antipolar orthorhombic (Pbca) Hf0.5Zr0.5O2 with La on 6.25% of the cation sites, Gd on 6.25% of the cation sites and compensating vacancies on 3.12% of the O sites, stress-free, one quasi-random Hf14Zr14La2Gd2O62 cell by r2SCAN+rVV10 => effective coordination number of La 6.8, mean bond length of La 2.407 Å, effective coordination number of Hf 6.6, mean bond length of Hf 2.127 Å, effective coordination number of Zr 6.6, mean bond length of Zr 2.146 Å
antipolar Pbca-Hf0.5Zr0.5O2 with 12.5% of the host cations replaced by lanthanum and 6.25% by tungsten, fully relaxed Hf13Zr13La4W2O64 supercell, one special quasi-random structure by r2SCAN+rVV10 => effective coordination number of La 6.9, mean bond length of La 2.384 Å, effective coordination number of Hf 6.6, mean bond length of Hf 2.139 Å, effective coordination number of Zr 6.6, mean bond length of Zr 2.150 Å